First-principles data

monoclinic TaNbWMo3 (space group P21/m), (001) facet, slab thickness = 8.5 Å by r2SCAN+SOC -> WF 4.08 eV
tetragonal ZrPd12Bi3 (space group P4/mmm), neutral Pd monovacancy (site 1 of 5), 32-atom host supercell, chemical potentials taken from the elemental phases by SevenNet-0 (machine-learned potential) -> energy of formation 1.63 eV
orthorhombic Sn4As3S (space group Cmmm) by r2SCAN+rVV10 -> density of states within about 0.4 eV of the Fermi energy 0.390 states/eV per atom
rhombohedral Pd3In2S2 (space group R-3m), N-on-S substitution, on 1 of 8 sublattice sites by r²SCAN -> density of states within about 0.4 eV of the Fermi energy 0.395 states/eV per atom
tetragonal La2AuAl7 (space group P4mm) by r²SCAN -> density of states within about 0.4 eV of the Fermi energy 0.353 states/eV per atom
rhombohedral UB2C (space group R-3m), N-on-C substitution, on 1 of 6 sublattice sites by BEEF-vdW -> density of states within about 0.4 eV of the Fermi energy 0.864 states/eV per atom, degree of spin polarisation around E_F 38.10 %, cell spin magnetic moment 10.63 Bohr magnetons, largest atomic spin magnetic moment 1.905 Bohr magnetons
orthorhombic Pb2CdS3 (space group Immm), (100) facet, slab thickness = 8.0 Å by WC -> electron affinity (EA) 3.40 eV
Pt4Sn (space group C2/c) by r²SCAN -> lattice constant a 6.825 angstrom, lattice parameter b 15.10 angstrom, cell parameter along the c axis 3.920 angstrom